## bare (10-10) face of AlN, N atom (in C9H24HfN3; bonded to 2 C and Hf, and to Al of the surface; one of 2 alike) of reacted Hf(NEtMe)4 (split into C9H24HfN3 (on Al and N) and C3H8N (on Al)), coverage 0.59 per nm²
HSE06 ΔSCF on r2SCAN+rVV10 geometries results
remark: its lab check passed, but had no case like this; other products may be lower
core-level N 1s binding energy (from the vacuum level of the adsorbate-free surface, calibrated to one measured line): 403.57 eV
core-level N 1s binding-energy shift (relative to the substrate's own line): 2.45 eV

## clean (001)-oriented monoclinic HfO2 surface, N atom (bonded to 2 C and Si) of intact adsorbed SiMe2(NMe2)2, coverage 0.95 per nm²
HSE06 ΔSCF on r2SCAN+rVV10 geometries results
remark: its lab check passed, but had no case like this; the surface is metastable, as it has a lower form; a bond of the surface opens
core-level N 1s binding energy (from the vacuum level of the adsorbate-free surface, calibrated to one measured line): 404.13 eV

## bare (100) face of TiN, N atom (in C4H13N2Si; bonded to 2 C and Si, and to Ti of the surface) of the adsorbed product of the step SiH(NMe2)3 → SiH(NMe2)2* + NMe2*, coverage 0.86 per nm²
r2SCAN ΔSCF on r2SCAN+rVV10 geometries results
remark: its lab check passed, but had no case like this; the program warned about the relaxation's electronic state; the product may have lower forms; the hole is probably overscreened in this small cell
core-level N 1s binding energy (from the Fermi level, calibrated to one measured line): 399.34 eV
core-level N 1s binding-energy shift (relative to the substrate's own line): 2.12 eV
final-state (screening) part of the N 1s shift (relative to the substrate's own line): 1.45 eV

## OH-terminated bixbyite In2O3(111) with a bridging OH density of 3.4 nm⁻², N atom (in C6H18N3Ti; bonded to 2 C and Ti) of the adsorbed product of the step O-H* + Ti(NMe2)4 → O-Ti(NMe2)3* + HNMe2, coverage 0.56 per nm²
HSE06 ΔSCF on r2SCAN+rVV10 geometries results
remark: its lab check passed, but had no case like this; the product may have lower forms
core-level N 1s binding energy (from the vacuum level of the adsorbate-free surface, calibrated to one measured line): 402.60 eV